Formula & System & Method & Remark & Result \\
\hline
SiO2 (amorphous, surface OH: 4.1 nm⁻²) & band of the rock of CH3 bonded to Si (the highest in wavenumber of 3 such; 2 modes per cell) at the reacting site after the step O-H* + SiMe3(NMe2) → O-SiMe2(NMe2)* + CH4, 1.5 nm² surface cell & rev-vdW-DF2 & not checked against measurements; one small patch, and a learned potential made the glass; the product may have lower forms & IR band intensity per simulation cell (electric field along the surface normal) 28 km/mol \\
hydroxylated MgO(111), with 13.1 bridging OH per nm² & band of the bend of OH bonded to Hf and three Mg (the lower in wavenumber of 2 such; one mode per cell) at the reacting site after the step O-H* + HfCl4 → O-HfCl3* + HCl, 0.9 nm² cell & DFT-PBEsol & not checked against measurements; the product may have lower forms; rough, from few k-points & absolute IR intensity A per cell (E ∥ surface, both directions summed) 280 km/mol \\
clean Si0.25Ge0.75(001)-2×1 & band of the symmetric Ge-H stretch of GeH3 bonded to Si (one mode per cell) at the reacting site after the step GeH4(g) → GeH3* + H* (at the two atoms of one dimer (bare Si and bare Si)), 2.5 nm² surface cell & rev-vdW-DF2 & not checked against measurements; the product may have lower forms & IR band intensity per simulation cell (electric field along the surface normal) 16 km/mol \\
hydroxylated (010) β-Ga2O3 (OH coverage: 5.8 nm⁻² terminal, 5.8 nm⁻² bridging) & band of the bend of OH bonded to Ga (the highest in wavenumber of 4 such; 2 modes per cell), 1.4 nm² surface cell & rev-vdW-DF2 & not checked against measurements & IR band intensity per simulation cell (electric field along the surface normal) 75 km/mol \\